## LaIrCuGa2 (P4/nmm)
r2SCAN meta-GGA results
minimum copper–gallium bond distance d_min: 2.49 Å
minimum iridium–gallium bond distance d_min: 2.49 Å
minimum lanthanum–gallium bond distance d_min: 3.25 Å

## CaNi2Ge (Pmmn)
r2SCAN meta-GGA results
Ni quadrupolar coupling magnitude: 17.2 MHz
highest ν_NQR(Ni): 8.78 MHz
Ge-site Vzz: 10.5 ×10²¹ V/m²
ηQ(Ge): 0.35
Ge quadrupolar coupling magnitude: 49.8 MHz
highest ν_NQR(Ge): 8.21 MHz

## CaY3Se4 (I4/mmm)
r2SCAN meta-GGA results
intraband plasma frequency: 4.86 eV
√⟨v_F²⟩: 7.60 ×10⁵ m/s
ρ·λ: 16.9 ×10⁻¹⁶ Ω m²
lowest free-carrier plasma energy: 3.15 eV
max. plasma freq.: 5.52 eV
best-axis ρλ: 13.4 ×10⁻¹⁶ Ω m²

## BaMg2RhZn (P4/mmm)
r2SCAN meta-GGA results
imaginary part of the interband dielectric function at 3 eV: 10
imaginary part of the interband dielectric function at 5 eV: 4.5